First-principles data

SrY2Sn2 [P4/mbm] was studied in DFT-r2SCAN, where its plasma frequency equals 1.39 eV, its rms Fermi velocity equals 1.97 ×10⁵ m/s, its resistivity times mean free path equals 54.7 ×10⁻¹⁶ Ω m², its lowest plasma frequency equals 1.31 eV, its highest plasma frequency equals 1.43 eV and its resistivity times mean free path along best axis equals 53.3 ×10⁻¹⁶ Ω m². tetragonal Nb3Co5B2 [P4/mbm] was studied in DFT-r2SCAN, where its plasma frequency equals 2.29 eV, its rms Fermi velocity equals 2.02 ×10⁵ m/s, its resistivity times mean free path equals 22.6 ×10⁻¹⁶ Ω m², its lowest plasma frequency equals 1.89 eV, its highest plasma frequency equals 2.93 eV and its resistivity times mean free path along best axis equals 14.9 ×10⁻¹⁶ Ω m². orthorhombic Ti3IrN [Cmcm] was studied in DFT-r2SCAN, where its plasma frequency equals 2.70 eV, its rms Fermi velocity equals 3.29 ×10⁵ m/s, its resistivity times mean free path equals 23.0 ×10⁻¹⁶ Ω m², its lowest plasma frequency equals 2.02 eV, its highest plasma frequency equals 3.14 eV and its resistivity times mean free path along best axis equals 17.3 ×10⁻¹⁶ Ω m². Within r²SCAN+U, tetragonal NiSbO4 [I41md] is found to have a plasma frequency of 0.33 eV, a rms Fermi velocity of 1.36 ×10⁵ m/s, a resistivity times mean free path of 800 ×10⁻¹⁶ Ω m², a lowest plasma frequency of 0.22 eV, a highest plasma frequency of 0.37 eV and a resistivity times mean free path along best axis of 671 ×10⁻¹⁶ Ω m². NiAs-type scandium monotelluride was studied in r²SCAN+rVV10, where its plasma frequency equals 3.21 eV, its rms Fermi velocity equals 3.83 ×10⁵ m/s, its resistivity times mean free path equals 19.1 ×10⁻¹⁶ Ω m², its lowest plasma frequency equals 2.76 eV, its highest plasma frequency equals 3.96 eV and its resistivity times mean free path along best axis equals 12.4 ×10⁻¹⁶ Ω m². monoclinic Ca2AgZn2 [C2/c] was studied in DFT-r2SCAN, where its plasma frequency equals 4.19 eV, its rms Fermi velocity equals 4.83 ×10⁵ m/s, its resistivity times mean free path equals 15.0 ×10⁻¹⁶ Ω m², its lowest plasma frequency equals 3.81 eV, its highest plasma frequency equals 4.54 eV and its resistivity times mean free path along best axis equals 12.9 ×10⁻¹⁶ Ω m². Within DFT-r2SCAN, monoclinic Ca4Rh4Si3 [C2/c] is found to have a plasma frequency of 2.22 eV, a rms Fermi velocity of 2.74 ×10⁵ m/s, a resistivity times mean free path of 30.2 ×10⁻¹⁶ Ω m², a lowest plasma frequency of 1.75 eV, a highest plasma frequency of 2.84 eV and a resistivity times mean free path along best axis of 21.7 ×10⁻¹⁶ Ω m². rhombohedral EuCo2(AsO4)2 [R-3] was studied in r²SCAN+U, where its plasma frequency equals 0.45 eV, its rms Fermi velocity equals 1.36 ×10⁵ m/s, its resistivity times mean free path equals 662 ×10⁻¹⁶ Ω m², its lowest plasma frequency equals 0.41 eV, its highest plasma frequency equals 0.48 eV and its resistivity times mean free path along best axis equals 573 ×10⁻¹⁶ Ω m². hexagonal SrIr6SiSb3 [P-6m2] was studied in DFT-r2SCAN, where its plasma frequency equals 3.04 eV, its rms Fermi velocity equals 4.49 ×10⁵ m/s, its resistivity times mean free path equals 24.4 ×10⁻¹⁶ Ω m², its lowest plasma frequency equals 2.93 eV, its highest plasma frequency equals 3.10 eV and its resistivity times mean free path along best axis equals 23.4 ×10⁻¹⁶ Ω m². Within r²SCAN+U, orthorhombic Sr4MnPdO8 [Cmmm] is found to have a plasma frequency of 1.14 eV, a rms Fermi velocity of 2.26 ×10⁵ m/s, a resistivity times mean free path of 136 ×10⁻¹⁶ Ω m², a lowest plasma frequency of 0.37 eV, a highest plasma frequency of 1.38 eV and a resistivity times mean free path along best axis of 105 ×10⁻¹⁶ Ω m². Within DFT-r2SCAN, tetragonal SmIr2Si2 [P4/nmm] is found to have a plasma frequency of 4.09 eV, a rms Fermi velocity of 4.83 ×10⁵ m/s, a resistivity times mean free path of 15.5 ×10⁻¹⁶ Ω m², a lowest plasma frequency of 2.34 eV, a highest plasma frequency of 4.73 eV and a resistivity times mean free path along best axis of 12.2 ×10⁻¹⁶ Ω m². Within DFT-r2SCAN, orthorhombic TaW4Mo3 [Pmmm] is found to have a plasma frequency of 6.75 eV, a rms Fermi velocity of 8.35 ×10⁵ m/s, a resistivity times mean free path of 9.71 ×10⁻¹⁶ Ω m², a lowest plasma frequency of 6.71 eV, a highest plasma frequency of 6.79 eV and a resistivity times mean free path along best axis of 9.50 ×10⁻¹⁶ Ω m².